Formula & Space group & Case & Theory & Remark & Result \\
\hline
V$_2$W$_2$Mo$_3$ & C2/m & - & SCAN+rVV10 & - & DOS within ~0.2 eV of E$_F$ 0.485 states/eV per atom \\
VNi2Si & P21/m & - & SevenNet-l3i5 (machine-learned potential) & - & isotropic shear modulus μ (Hill approximation) 46.54 GPa; modulus of elasticity (Hill average) 128.2 GPa; Poisson's ratio ν$_H$ in the Hill approximation 0.377; polycrystalline P-wave velocity 5.762 km s⁻¹; speed of sound (shear waves, polycrystal) 2.561 km s⁻¹; elastic Debye temperature θ$_D$ 381.3 K \\
PuFe$_3$B$_2$ & P6/mmm & - & MACE-MPA-0 (machine-learned potential) & - & formation enthalpy -0.3 eV per atom \\
CsInCl3 & Pm-3m & - & optB86b-vdW & - & atomic volume 31 Å^3/atom \\
Zr$_3$Se$_2$ & I4/mmm & external pressure of 1.5 GPa & GFN1-xTB (tight binding) & - & DOS within ~0.2 eV of E$_F$ 3.148 states/eV per atom \\
Pd$_2$NiSi$_4$ & C2/m & uniaxial strain ε = -0.8% along [100] & DFT (PBEsol) & doubtful: it relaxed to a cell whose proportions differ from the given one's by over 8% & calculated bandgap energy 0.0 eV \\
In3Al2P3As2 & R3m & - & PET-OMAD-S (machine-learned potential) & - & isotropic shear modulus μ (Hill approximation) 31.72 GPa; modulus of elasticity (Hill average) 82.01 GPa; elastic tensor component C$_{11}$ 113.9 GPa; elastic tensor component C$_{12}$ 44.54 GPa; elastic tensor component C$_{13}$ 37.76 GPa; elastic tensor component C$_{33}$ 125.5 GPa \\
MoMnFeZn & F-43m & -1.5% (001) biaxial strain & DFT (PBEsol) & - & magnetization M 0.2 Bohr magnetons per atom \\